Calculated properties

Q: What does DFT (r2SCAN) give for Pd4S (tetrapalladium sulfide) (space group P-42_1c)?
A: The volume per atom is 14.9 A^3/atom.